Simulation summary

## V_O–Cl complex near the a-HfO2/a-In3GaZn2O8 interface, z = 0.1 Å into amorphous HfO2, with z = 0 at interface 1
HISS results
remark: one site in one model; shallow levels aren't counted
stable charge across the gap of amorphous In3GaZn2O8: 1 e

## amorphous InZnO_x (In/Zn = 1/5), O atom (bonded to 5 Zn at 2.01 to 2.13 Å), quenched sample no. 1, free of defects
HSE06 on r2SCAN geometries results
remark: such values missed their lab check; a learned potential made the glass
quadrupole coupling C_Q of ¹⁷O: -1.87 MHz

## low-density amorphous InGaZnO4 (5.53 g/cm³), O atom (bonded to 2 In, 1 Ga and 1 Zn; 3.48 Å from the defect) at an O vacancy holding one H (charge +1; as H on metal; the missing O was bonded to 3 In and 1 Ga; nearest metals Ga at 1.9 Å, In at 2.3 Å, In at 2.4 Å, In at 2.5 Å and In at 3.0 Å)
LAK on r2SCAN geometries results
remark: such values missed their lab check; a learned potential made the glass
quadrupole coupling C_Q of ¹⁷O: 2.45 MHz

## 180° domain wall on the (010) plane of Pca2_1 Hf0.929Ce0.071O2, tetragonal pattern flipped at the wall, polar layers unshifted, local structure as in the Pbca phase, one random solid-solution snapshot, N = 168 sites
r2SCAN on r2SCAN+rVV10 geometries results
remark: not checked against measurements
wall energy: -29 mJ/m²
mean barrier for the wall to move one step, held flat (with oxygen crossing the cation plane): 276 mJ/m²

## amorphous GaZnO_x (Ga/Zn = 1/1), O atom (neighbours Ga at 1.82 Å (which has 3 O), Zn at 1.88 Å (4 O), Zn at 1.93 Å (4 O); 3.35 Å from the defect) at an O vacancy (charge +1; the missing O was bonded to 2 Ga and 1 Zn; nearest metals Ga at 1.8 Å, Zn at 2.1 Å, Ga at 2.6 Å, Zn at 3.2 Å and Ga at 3.5 Å)
DFT-r2SCAN results
remark: not checked against measurements; a learned potential made the glass; this form is never the stable one in HSE06
isotropic ¹⁷O hyperfine coupling: -49.3 MHz
principal ¹⁷O hyperfine value (smallest in size): -37.2 MHz
principal ¹⁷O hyperfine value (middle in size): -37.8 MHz
principal ¹⁷O hyperfine value (largest in size): -73.0 MHz

## gas-phase reaction between WF6 and SiCl3 yielding WF5 and SiCl3F by abstraction
ωB97X-D3(BJ) results
Hirshfeld charge on the W in the first product: 0.94 e
Si-F distance (new bond in the second product): 1.58 Å
Si-F Mayer bond order (new bond in the second product): 1.18
Hirshfeld charge on the Si in the second product: 0.42 e

## α-quartz SiO2, Pt_i, most stable configuration of each charge state
DD-r2SCAN results
remark: not checked against measurements
relaxation volume (charge +2, Fermi level at the valence band top): 12.3 Å³
relaxation volume (charge +2, Fermi level at the conduction band bottom): 53.6 Å³
slope of the formation energy with tensile biaxial strain in the (001) plane (charge +2, Fermi level at the valence band top): -70 meV/%
slope of the formation energy with tensile strain under uniaxial stress along [100] (charge +2, Fermi level at the valence band top, minimum over orientations): -73 meV/%
slope of the formation energy with tensile strain under uniaxial stress along [100] (charge +2, Fermi level at the valence band top, maximum over orientations): -7 meV/%

## polar orthorhombic (Pca21) ZrO2 with Ti on 6.25% of the cation sites, zero stress, single Zr30Ti2O64 SQS, single domain, axis 1 ∥ long axis, axis 3 ∥ P (fluorite reference)
DFT-r2SCAN results
remark: not checked against measurements
piezoelectric constant e33: -1.96 C/m²
piezoelectric constant e31: -3.15 C/m²
piezoelectric constant e32: -2.52 C/m²
piezoelectric constant e15: -0.53 C/m²
piezoelectric constant e24: 0.66 C/m²

## crystalline GaAs (F-43m) containing 6.25 Zn_Ga impurities per hundred Ga sites (1.4×10²¹ cm⁻³), periodic neutral impurities, r2SCAN lattice of the undoped host, spin-orbit coupling neglected
DFT-r2SCAN results
remark: the same calculation in HSE06 missed its lab check
computed change in the band gap (undoped host with as many holes in jellium): 0.012 eV
rise of the absorption edge (undoped host with as many holes in jellium): 0.650 eV
optical effective mass (undoped host with as many holes in jellium): 0.439 m_e
unscreened plasma energy (undoped host with as many holes in jellium): 2.08 eV

## amorphous InGaO_x (In/Ga = 3/1), O atom (bonded to 2 In and 1 Ga at 1.83 to 2.19 Å), quenched sample no. 1, free of defects
HSE06 on r2SCAN geometries results
remark: such values missed their lab check; a learned potential made the glass
quadrupole coupling C_Q of ¹⁷O: 5.07 MHz

## cyclic adsorbate CCHCHCHCH on the silicon-terminated (011) facet of RhSi (MnP-type phase, lattice constants b < a < c)
r2SCAN+rVV10//rev-vdW-DF2 results
remark: the same calculation in rev-vdW-DF2 missed its lab check
formation energy (against CH4(g) and H2(g)): 6.21 eV

## fourth transition state in the aqueous cleavage of the Si-N bond of Si(OH)3-N(SiH3)2 (a cluster model of silicon nitride) by HF with H3PO4, 3 further explicit waters, etchant at 1 mol/L, its parts already together, associative path; at this point: H transfer
ωB97M-V/SMD//B3LYP-D4 results
Si-N Wiberg bond order (bond to the leaving group): 0.52
intrinsic atomic orbital charge on the central Si: 1.89 e
intrinsic atomic orbital charge on the leaving N: -1.11 e